2H-WSe₂ (space group P63/mmc) with V replacing 2% of the W atoms (3.2×10²⁰ cm⁻³), non-SOC calculation, bulk layered phase, ordered array of charge-neutral dopants, undoped lattice constants from r2SCAN+rVV10 | TASK on r²SCAN+rVV10 geometries (remark: the same calculation in HSE06 missed its lab check) | optical effective mass along c (undoped host with as many holes in rigid bands): 0.917 m_e | optical effective mass perpendicular to c (undoped host with as many holes in rigid bands): 0.777 m_e
ZnO (space group P63mc) doped with 1.2×10²¹ cm⁻³ F (2.78% of the O sublattice), neutral dopants in a periodic supercell, undoped r2SCAN lattice parameters, without SOC | LAK on r²SCAN geometries (remark: the same calculation in HSE06 missed its lab check) | optical effective mass along c (undoped host with as many electrons in rigid bands): 0.458 m_e | optical effective mass perpendicular to c (undoped host with as many electrons in rigid bands): 0.475 m_e
bulk SnO₂ (P42/mnm) in which Mo substitutes for 4.17 mol% of the Sn (dopant density 1.1×10²¹ cm⁻³), neutral dopants in a periodic supercell, undoped r2SCAN lattice parameters, without SOC | r²SCAN (remark: the same calculation in HSE06 missed its lab check; dopant states pin the Fermi level, so the carrier count is an estimate) | optical effective mass along c (undoped host with as many electrons in rigid bands): 0.227 m_e | optical effective mass perpendicular to c (undoped host with as many electrons in rigid bands): 0.274 m_e
2H-WS2 (P63/mmc) with Ta on 4.17% of the W sites (7.7×10²⁰ cm⁻³), bulk layered crystal, periodic array of neutral dopants, at the undoped r2SCAN+rVV10 lattice, no spin-orbit coupling | LAK on r²SCAN+rVV10 geometries (remark: the same calculation in HSE06 missed its lab check) | optical effective mass along c (undoped host with as many holes in rigid bands): 0.933 m_e | optical effective mass perpendicular to c (undoped host with as many holes in rigid bands): 0.716 m_e